Calculated properties

r2SCAN+rVV10 run on ZnSn2As2 [R-3m] finished: total magnetic moment per atom = 0.00 μB/atom
hybrid DFT (HSE06) run on MgZn₃Te₄ [I4̄2m] finished: total magnetic moment per atom = 0.00 μB/atom
DFT (r2SCAN) run on Ba₃Te₂O₉ [P6₃/mmc] finished: total magnetic moment per atom = 0.00 μB/atom
DFT (r2SCAN) run on HgCd5O6 [C2/m] finished: total magnetic moment per atom = 0.00 μB/atom
r2SCANh run on Sr₂Bi₂O₅ [P2₁/m] finished: total magnetic moment per atom = 0.00 μB/atom
DFT (r2SCAN) run on Cs₂SnSe₃ [C2/m] finished: total magnetic moment per atom = 0.00 μB/atom
DFT (r2SCAN) run on Sc₄ZrO [R3̄m] finished: total magnetic moment per atom = 0.00 μB/atom
vdW-DF3-opt2 run on Zr₂TaTe₆ [C2/m] finished: total magnetic moment per atom = 0.00 μB/atom
vdW-DF-cx run on NaPb₃O₆ [R3] finished: total magnetic moment per atom = 0.00 μB/atom
r2SCANh run on NdBiO₂Cl₂ [P4mm] (remark: 4f moments left out) finished: total magnetic moment per atom = 0.00 μB/atom
r2SCAN+rVV10 run on Sr₈PtN₄ [R3̄m] finished: total magnetic moment per atom = 0.00 μB/atom
DFT-PBEsol run on Bi₅Cu₄S₁₀ [C2/m] finished: total magnetic moment per atom = 0.00 μB/atom
DFT (r2SCAN) run on ScHfN [P6̄m2] finished: total magnetic moment per atom = 0.00 μB/atom
hybrid DFT (HSE06) run on TiSnO4 [Cmmm] finished: total magnetic moment per atom = 0.00 μB/atom
r2SCAN+rVV10 run on BaCdS₂ [Pnma] finished: total magnetic moment per atom = 0.00 μB/atom
DFT (r2SCAN) run on Y₃HfN₄ [C2/m] finished: total magnetic moment per atom = 0.00 μB/atom
DFT (r2SCAN) run on Sc₃Si₅ [P6̄2m] finished: total magnetic moment per atom = 0.00 μB/atom
DFT (r2SCAN) run on Ti₃Tc [Immm] finished: total magnetic moment per atom = 0.00 μB/atom
DFT (r2SCAN) run on LiSrCu [C2/m] finished: total magnetic moment per atom = 0.00 μB/atom
hybrid DFT (HSE06) run on K₂ZnTe₂ [Ibam] finished: total magnetic moment per atom = 0.00 μB/atom
r2SCAN+D4 run on Ge₂Te₃ [P1] finished: total magnetic moment per atom = 0.00 μB/atom
DFT (r2SCAN) run on PtSi₂ [Pnnm] finished: total magnetic moment per atom = 0.00 μB/atom
r2SCAN+rVV10 run on CdZn₃S₄ [I4̄2m] finished: total magnetic moment per atom = 0.00 μB/atom
r2SCAN+rVV10 run on PmHg₂Te [Cmcm] (remark: 4f moments left out) finished: total magnetic moment per atom = 0.00 μB/atom
DFT (r2SCAN) run on fergusonite lutetium orthoniobate finished: total magnetic moment per atom = 0.00 μB/atom
r2SCAN+rVV10 run on Ti4MnBi2 [I4/mcm] finished: total magnetic moment per atom = 0.14 μB/atom
DFT (r2SCAN) run on MgPd2In3 [P-4m2] finished: total magnetic moment per atom = 0.00 μB/atom
DFT (r2SCAN) run on hexalithium disilicate [P4̄2₁m] finished: total magnetic moment per atom = 0.00 μB/atom
DFT (r2SCAN) run on HfTaN₂ [P4/mmm] finished: total magnetic moment per atom = 0.00 μB/atom
DFT (r2SCAN) run on Y₂ZnSi [P2₁/m] finished: total magnetic moment per atom = 0.15 μB/atom
DFT (r2SCAN) run on Er₂Ni₂In [P4/mbm] (remark: 4f moments left out) finished: total magnetic moment per atom = 0.00 μB/atom
DFT (r2SCAN) run on Mn3Fe4 [I4/mmm] (remark: the magnetic order is undecided) finished: total magnetic moment per atom = 0.54 μB/atom